Calculated properties

Crystal; Symmetry; System; Method; Conduction band minimum below the vacuum level [eV]
rhombohedral ordered AlAs0.5Sb0.5 (11-20); R3m; 8.4 Å slab; HSE06; 4.0